ZrHf2Se6 in P-31m
functional: HSE06+D3(BJ)
remark: doubtful: it includes the strain energy of another functional's geometry
formation energy: -1.53 eV per atom